First-principles data

the gas-phase dissociative ionization e⁻ + RhCp(CO)(PH3) → RhCp(PH3)⁺ + CO + 2 e⁻ was studied in ωB97M-V//ωB97X-D3(BJ) (remark: not checked against measurements), where its thermodynamic threshold energy at 0 K equals 8.31 eV.
the Sc–As pair (neutral atoms, isolated) (lowest state found, referenced to the free atoms) was studied in scalar-relativistic PBE0 (remark: not checked against measurements), where its potential energy of interaction with the atoms 0.25 Å apart equals 7587.3 eV, its potential energy of interaction with the atoms 0.3 Å apart equals 4926.4 eV, its potential energy of interaction with the atoms 0.35 Å apart equals 3386.6 eV, its potential energy of interaction with the atoms 0.4 Å apart equals 2427.9 eV, its potential energy of interaction with the atoms 0.45 Å apart equals 1721.5 eV and its potential energy of interaction with the atoms 0.5 Å apart equals 1228.8 eV.
Within HSE06 on r2SCAN geometries, an O atom (bonded to 1 In and 3 Zn; 2.82 Å from the defect) at interstitial H (charge -1; as H on metal; nearest metals Zn at 1.7 Å, In at 1.9 Å, Ga at 2.9 Å, In at 3.1 Å and Ga at 3.5 Å) in a-InGaZnO4 model prepared by cooling at 270 K/ps (remark: such values missed their lab check; a learned potential made the glass; usually not the lowest form at this charge; includes a lasting rearrangement of the glass) is found to have a NQCC C_Q for ¹⁷O of -1.54 MHz.
Within RPBE, the Σ99 (7 7 10)[1-10] symmetric tilt grain boundary in bcc Mo (remark: not checked against measurements) is found to have a work of separation (W_sep) of 3.93 J/m².
Within hybrid DFT (HSE06), W on Ga's site with added H near the interface of amorphous Al2O3 on amorphous InGa3Zn2O8 (0.6 Å into the amorphous InGa3Zn2O8 from interface 1) (remark: one site in one model; one charge is only metastable; the glass itself may hold the carrier; this method missed its lab check) is found to have an E(+2/+1) − EV, with EV of amorphous InGa3Zn2O8 of 3.39 eV.
Within DFT (r2SCAN), S substituting for C at the 30° C-core basal Shockley partial in hexagonal SiC (carborundum) [#186] (4H polytype, Burgers vector 1/3⟨1-100⟩, line along ⟨11-20⟩, glide plane (0001), core structure: glide set, with its core atoms paired along the line, one defect per 12.3 Å of line) is found to have a nearest-neighbor distance of S at the dislocation core, charge state 0 of 2.08 Å, a Loewdin partial charge of the sulfur atom at the dislocation core, for overall defect charge 0 of -0.10 e, a core-centre distance of the minimum-energy site, charge 0 of 0.5 Å and an excess Voronoi cell volume in the defect-free core at its preferred segregation site (charge state 0) of -3.6 %.
A freestanding 1.22 nm thick membrane with (11-20) surface orientation, made of hexagonal Ru (elemental ruthenium) [#194] (9 monolayers) was studied in PBEsol on rescaled r2SCAN geometries (remark: functionals differ widely on its moments), where its Fermi-level DOS per atom equals 1.12 states/(eV atom).
Within HISS, antimony substituting for nitrogen in β-trisilicon tetranitride [#176] (N site in a shell of 3 Si, mean radius 1.74 Å, charge states +2 and +1 with net moments of 0 μB and 1 μB respectively, the +2 state being metastable) (remark: it has rearranged away from the named sites; one charge is never the lowest (negative U); such barriers missed their lab check, and real ones can be far lower) is found to have a Marcus barrier for electron capture in charge state +2 of 1.62 eV, a classical hole capture barrier at charge +1 from the configuration coordinate diagram of 0.22 eV and a Marcus-theory energy barrier to hole capture, initial charge +1 of 0.21 eV.
Within rev-vdW-DF2, SiBr2Cl2 adsorbed on Mo/Si-terminated tetragonal MoSi2(110) (remark: this method missed its lab check on binding energies) is found to have a harmonic-oscillator adsorption free energy at 10 Pa, 200 °C of -0.98 eV, a harmonic-oscillator adsorption free energy at 10 Pa, 300 °C of -0.72 eV and a harmonic-oscillator adsorption free energy at 10 Pa, 400 °C of -0.47 eV.
Within optB88-vdW//rev-vdW-DF2, RhH(PF3)3 adsorbed on Rh(111) (remark: the same calculation in rev-vdW-DF2 missed its lab check) is found to have an energy of formation from Rh(s), HF(g), PH3(g) and H2(g) of -8.41 eV.
Within hybrid DFT (HSE06), copper at an interstitial site paired with aluminum substituting for silicon in α-quartz silicon(IV) oxide (charge +1, spin 1/2, about C1 symmetry, nucleus: Cu with 3 O at 1.86 to 1.99 Å, part of the defect and with the most spin) (remark: transition-metal guests' couplings missed their lab check; much of the isotropic part may be the PAW potential's error; the orbital term is left out, and may be large) is found to have a principal value of A(⁶³Cu) closest to zero of -12.2 MHz, a ⁶³Cu hyperfine A-tensor eigenvalue with the second-largest absolute value of 421 MHz, a largest-magnitude principal ⁶³Cu HFCC of -592 MHz and a core-polarization contribution to the isotropic hyperfine coupling constant of ⁶³Cu of -230 MHz.
Within HISS, N on O's site in monoclinic HfO2 [P21/c] (on the O site with 3 Hf neighbours at a mean 2.08 Å, net spin 0 μB at charge +1 and 1 μB at charge 0) (remark: one charge is never the lowest (negative U); this method missed its lab check) is found to have a trap level Et − Ev (+/0) of 2.19 eV and a trap depth Ec − Et (+/0) of 4.39 eV.
Within PBEsol on r2SCAN geometries, the model's 36 N atoms bonded to six Ti in the electrode in a stack of MIM structure with a monoclinic HfO2(010) dielectric and TiN(001) electrodes (remark: atoms' shifts narrowly missed their lab check; one small model of the interface; the stack has a lower, rebuilt form) is found to have an average N 1s core-level shift in the initial-state approximation, relative to the mean binding energy inside the electrode of 0.07 eV, a minimum initial-state N 1s core-level shift relative to the mean line inside the electrode of -0.05 eV and a highest initial-state N 1s chemical shift referenced to the mean peak position inside the electrode of 0.20 eV.
Within r2SCAN+rVV10, single Ag adatom on a free-standing h-BN monolayer containing a single N vacancy (remark: this method missed its lab check) is found to have an adsorption energy at the most stable site, relative to the isolated atom (positive = bound) of 2.15 eV, an ETS − E_free atom for penetration through the sheet of 1.21 eV, a most favourable site energy per Ag atom relative to bulk Ag of 1.01 eV, an energy change on moving one Ag atom from the bulk to the transition state for crossing the sheet of 4.38 eV, a most favourable site energy, adatom on the perfect sheet taken as zero of -1.86 eV and a relative energy of the pass-through transition state (zero: adatom on pristine sheet) of 1.51 eV.
The etch step (*Si)3Si• + CH3Cl(g) → (*Si)3SiCl + CH3(g) (the dangling bond taking Cl from CH3Cl) on Si(111), with one H on each top Si atom (1.15 nm² cell) was studied in RPBE//r2SCAN+rVV10 (remark: r2SCAN+rVV10 missed its lab check on barriers; semilocal DFT tends to lower or remove radicals' barriers), where its activation energy from the adsorbed state equals 0.22 eV, its relative TS energy (separated reactants = 0) equals 0.36 eV, its backward barrier from the surface-bound products equals 0.62 eV and its overall barrier height (greatest energy of any state above any preceding one, desorption steps included) equals 0.36 eV.
Within r2SCAN+rVV10, a freestanding (111)-oriented Hf0.5Zr0.5O2 thin film 4 cation layers thick, cut from the ferroelectric orthorhombic Pca2_1 phase (polar c axis, layer-by-layer Hf/Zr ordering, OH⁻ and H⁺ adsorbed on the positive and negative faces respectively, each at 1 per 45 Å²) (remark: not checked against measurements) is found to have a separation of cation layers 1 and 2 (layer 1 at the face with positive polarization charge) of 2.960 Å, a separation of cation layers 2 and 3 (layer 1 at the face with positive polarization charge) of 2.946 Å and a separation of cation layers 3 and 4 (layer 1 at the face with positive polarization charge) of 2.936 Å.
Within DFT (r2SCAN), an O atom (bonded to 4 In; 3.72 Å from the defect) at interstitial H (charge +1; as a hydroxyl; nearest metals In at 2.6 Å, In at 2.7 Å, In at 2.7 Å, In at 2.8 Å and In at 3.0 Å) in amorphous InZnO_x (In/Zn = 5/1) (remark: not checked against measurements; a learned potential made the glass; without the cell's charged background, about 0.2 eV higher per unit of positive charge; with the core hole its sign may differ) is found to have an O 1s XPS binding energy shift (initial-state approximation) referenced to the mean of all O sites in the defect-free film of 0.11 eV and an initial-state chemical shift of the O 1s XPS binding energy from the same atom's defect-free value of 0.16 eV.
An O atom (bonded to 2 H, and to Si of the surface) of intact adsorbed H2O on pristine NiSi(010) in the Pnma setting with b as the smallest lattice parameter (adsorbed at an areal density of 0.89/nm²) was studied in r2SCAN+rVV10 (remark: the thin slab distorts; the surface is metastable, as it has a lower form), where its min. O-H bond distance equals 0.97 Å, its maximum O–H bond length equals 1.01 Å, its O–Si(surf) bond length equals 1.90 Å and its vertical distance above the highest heavy atom of the adsorbate-free surface equals 1.7 Å.
hexagonal YNiIn [#189] (r2SCAN-relaxed structure) was studied in DFT (r2SCAN), where its product of bulk resistivity and electron mean free path for current along a, with constant mean free path equals 18.6 ×10⁻¹⁶ Ω m², its product of bulk resistivity and electron mean free path for current along c, with constant mean free path equals 9.15 ×10⁻¹⁶ Ω m² and its product of bulk resistivity and electron mean free path ρ0λ (constant λ, conductivity averaged over directions) equals 13.8 ×10⁻¹⁶ Ω m².
Within HSE06-D3(BJ)//r2SCAN+rVV10, the reaction Ru(tmm)(CO)3 → Ru(tmm)(CO)2* + CO (Ru(tmm)(CO)3 = tricarbonyl(trimethylenemethane)ruthenium) on amorphous Si2N2O with 1.7 NH2, 3.4 OH and 3.4 NH per nm² (1.18 nm² cell) (remark: r2SCAN+rVV10 missed its lab check on barriers; its edge-sharing tetrahedra may be unusually reactive; one patch of a glass that a learned potential made; the slab has a lower form) is found to have an activation barrier from the adsorbed state of 1.74 eV and an ETS − E(separated reactants) of 0.95 eV.
hexagonal LaRhSn [#189] (r2SCAN-relaxed structure) was studied in LAK + Boltzmann transport with a constant mean free path (remark: not checked against measurements), where its three-axis average of the transverse orbital MR at a field-mean free path product of 100 T nm equals 2.8 %, its three-axis average of the transverse orbital MR at a field-mean free path product of 1000 T nm equals 59 %, its longitudinal orbital magnetoresistance Δρ/ρ at Bℓ = 100 T nm, averaged over three axes equals 1.4 % and its longitudinal orbital magnetoresistance Δρ/ρ at Bℓ = 1000 T nm, averaged over three axes equals 28 %.
the reaction Nb(CH3)3Cl2(g) + 7 SiH4(g) → NbSi2(s) + 3 SiH3CH3(g) + 2 SiH3Cl(g) + 13/2 H2(g) was studied in optB88-vdW//rev-vdW-DF2 (remark: this method missed its lab check, putting depositions too far uphill), where its ΔEel for the reaction equals -3.47 eV, its reaction free energy ΔG(T = 200 °C, pi = 1 bar for each gas) equals -5.25 eV, its reaction free energy ΔG(T = 300 °C, pi = 1 bar for each gas) equals -5.59 eV and its reaction free energy ΔG(T = 400 °C, pi = 1 bar for each gas) equals -5.96 eV.
Within scalar-relativistic r2SCAN, the S–Pt pair (neutral atoms, isolated) (lowest-energy electronic solution found, interaction potential in units of the bare nucleus–nucleus Coulomb energy) (remark: not checked against measurements; lacks spin-orbit coupling, which matters here) is found to have a screening function of the repulsive pair potential at 1.6 Å of 0.000100, a screening function of the repulsive pair potential at 1.8 Å of -0.000359 and a screening function of the repulsive pair potential at 2 Å of -0.000526.
Within RPBE, cubic AlAs (aluminium arsenide) [#216] (sheared along [1-10] on (111), cell otherwise free to relax) is found to have a shear stress based on instantaneous area at a shear strain γ of 1.4% of 0.46 GPa, a shear stress based on instantaneous area at a shear strain γ of 3.5% of 1.13 GPa, a shear stress based on instantaneous area at a shear strain γ of 7% of 2.23 GPa, a shear stress based on instantaneous area at a shear strain γ of 10.5% of 3.24 GPa, a shear stress based on instantaneous area at a shear strain γ of 14% of 4.13 GPa and a shear stress based on instantaneous area at a shear strain γ of 17.5% of 4.90 GPa.
Within r2SCAN ΔSCF, silicon substituting for boron in zinc-blende boron nitride (charge -1, atom: B with 3 N at 1.52 to 1.57 Å, 1 B at 1.80 Å and 1 Si at 2.07 Å, 2.1 Å from the defect) (remark: such values missed their lab check, which had only other elements) is found to have a change in boron 1s binding energy from its perfect-crystal value of -1.65 eV, an initial-state contribution to the B 1s core-level shift relative to the perfect crystal of -1.12 eV and a final-state relaxation contribution to the B 1s BE shift from the perfect-lattice value of -0.53 eV.
Within rev-vdW-DF2//r2SCAN+rVV10, the etch step *Ga + *OH + HI(g) → *Ga-I + H2O(g) (HI turning OH into H2O) on GaAs(110), with one OH on each top Ga and one H on each top As (surface area of 1.35 nm² per cell) (remark: not checked against measurements; a higher saddle may lie on the way; the saddle covers only a later part of the step; the surface is metastable, as it has a lower form) is found to have an activation barrier from the start of the path of 0.10 eV, a transition-state energy vs. reactants at infinite separation of -0.92 eV and an overall barrier height with desorption, max(Ej − Ei) for state j after state i of 0.48 eV.
ZrO2 (polar orthorhombic Pca2₁) doped with Be on 3.12% of the cation sublattice and charge-balanced by vacancies on 1.56% of O sites (single-domain (001) epitaxial film at 0% in-plane biaxial strain, single Zr31BeO63 SQS, 1 ∥ long axis, 3 ∥ polarization defined relative to the fluorite phase) was studied in DFT (LDA) (remark: not checked against measurements), where its clamped-film piezoelectric coefficient d33,f along the film normal equals -5.89 pm/V.
the reaction WO(Cp)* → WO* + (Cp)* on W(110) was studied in RPBE//rev-vdW-DF2, where its reaction barrier measured from the adsorbed reactant equals 1.56 eV.
Within scalar-relativistic r2SCAN, the Ar–Cu pair (neutral atoms, isolated) (lowest state found, a positive value means Cu is the positive end of the dipole) is found to have a dipole at 0.2 Å internuclear separation of 0.74 D, a dipole at 0.25 Å internuclear separation of -4.77 D, a dipole at 0.3 Å internuclear separation of -4.49 D, a dipole at 0.35 Å internuclear separation of -4.62 D, a dipole at 0.4 Å internuclear separation of -0.57 D and a dipole at 0.45 Å internuclear separation of -3.35 D.
Within PW6B95-D3(BJ)//ωB97X-D3(BJ), the gas-phase protolysis CoCp(CO)2 + HCl → CoCl(CO)2 + CpH (remark: the same calculation in ωB97M-V missed its lab check on transition metals' reaction enthalpies) is found to have a ΔH of reaction at 298 K of 38.5 kJ/mol.
the gas-phase dissociative ionization e⁻ + GaMeF → GaMe + F⁺ + 2 e⁻ was studied in CCSD(T)//ωB97X-D3(BJ) (remark: not checked against measurements), where its thermodynamic threshold energy at 0 K equals 21.33 eV.
the gas-phase ion-pair formation e⁻ + SiBr(NMe2)2 → SiBr(NMe2)⁺ + NMe2⁻ + e⁻ was studied in ωB97M-V//ωB97X-D3(BJ) (remark: not checked against measurements), where its thermodynamic threshold energy at 0 K equals 9.88 eV.